Nb3NiSi3 (space group C2/m); DFT-r2SCAN; volume 14.8 Å³ per atom
GaAs, doped with 10^18.2 cm⁻³ Zn, grown at 400 °C with anion share 0.6; VASP (PBEsol with hybrid band edges); log10 of the holes per cm³ 18.16; acceptor level 0.0223 eV; log10 of the compensating charge per cm³ 12.57; supersaturation -0.215 eV
AlSbO4 (space group P21212); DFT-HSE06; theoretical least direct gap 4.03 eV
rubidium magnesium hydride Rb3MgH5 (space group I4/mcm); DFT-r2SCAN; density 2.48 g/cm³; energy above competing phases 15 meV/atom; cohesive energy 2.03 eV/atom
PdPtCu (space group C2/m), (001) surface; DFT-r2SCAN; surface energy 1.61 J/m²
GeTe (space group R-3m); r2SCAN+D4; energy of formation -0.06 eV per atom [lab value: GeTe (R3m): formation enthalpy = -7.8 kcal/mol (298 K)]
Si_(1−x)Ge_x (x = 5%) doped with 10^15.4 cm⁻³ Ga and grown at 700 °C; VASP (PBEsol with hybrid band edges); log10 of the holes per cm³ 15.40; supersaturation -0.876 eV
Bi2(TeO3)3 (space group P63/m); DFT-r2SCAN; density 5.77 g/cm³; energy above competing phases 94 meV/atom; cohesive energy 3.74 eV/atom
CaPtAl2 (space group Cmcm); DFT-PBE; volume 20.1 Å³ per atom
InP containing 5.5×10¹⁶ cadmium atoms/cm³ at a strain of +0.22%; effective-mass theory with HSE06 parameters and dopant level (remark: the next with an even envelope); splitting to the next level 10.3 meV
L12 Al3Sc (space group Pm-3m), (110) surface; r2SCAN+rVV10; surface energy 1.73 J/m²
LaTh3N5 (space group P3m1), interstitial H; r2SCAN, against HSE06's band edges; defect's donor level, below the conduction-band bottom 1.08 eV; interstitial hydrogen's acceptor level above the valence-band top 0.83 eV; defect's deepest level, from the nearer band edge 0.83 eV
AlWB MAB phase, interstitial H atom; DFT-r2SCAN; binding energy of one added H atom -1.31 eV; volume that one added H atom takes up 2.9 Å³; change of the cell's net moment with one H atom added 0.00 μB
CdSO4 (space group P6222); r2SCAN+U, scaled to measurement; energy of Mn²⁺'s emission from r2SCAN+U 2.25 eV
Ni2Ir2Pt intermetallic (space group I4/mmm); DFT-r2SCAN; energy of formation -0.03 eV per atom
calcium platinum germanide CaPt2Ge2 (space group P4/nmm), (101) surface; r2SCAN+rVV10; work function 3.34 eV
TbTh2Al6 intermetallic (space group P6/mmm), interstitial H atom; DFT-r2SCAN (remark: 4f moments left out); binding energy of one added H atom 0.36 eV; volume that one added H atom takes up -0.5 Å³; change of the cell's net moment with one H atom added 0.00 μB
40-micron zincblende AlGaN2 film with a doping level of 2 x 10^15 cm^-3; VASP (mBJ); breakdown voltage 10200 V; peak field at breakdown 3.37 MV/cm; log10 of the tunnelling current at breakdown -13.3 A/cm²; field at which electrons ionise 10⁴ times per cm 4.13 MV/cm
yttrium mercury sulfide Y2HgS4 (space group P-1); r2SCAN+rVV10; volume 26.1 Å³ per atom
ErScOS2 (space group P4/nmm); DFT-r2SCAN; energy of formation -2.79 eV per atom
GaAs containing 1×10¹³ Mg atoms/cm³ and strained by +0.44%; VASP (r2SCAN); binding energy 20.5 meV; rms radius 4.59 nm; freeze-out temperature 28.0 K
Th3Ir3PbSn2 intermetallic (space group Amm2); DFT-PBEsol; net moment 0.00 μB per atom
RbLaBe4N4 (space group P4/nbm); DFT-HSE06; theoretical least direct gap 2.88 eV
Pt/Ni/Ru(0001) at 200 °C; our DFT code (PBE); lowest exchange energy with the second layer 0.33 eV; M-CO stretch of atop CO 472 cm⁻¹; C-O stretch of atop CO 2068 cm⁻¹; desorption temperature 375 K; CO coverage 0.25 ML